Simulation summary

When monoclinic Ge₅Si₂C₅ in No. 6 is calculated with r²SCAN, the lattice parameter a is 5.849 Å, the b is 3.309 Å, the unit-cell edge length c is 8.177 Å, the mass per unit volume is 5.030 g/cc, the average nearest-neighbor distance is 1.891 Å and the cell angle beta (conventional cell) is 90.76 °.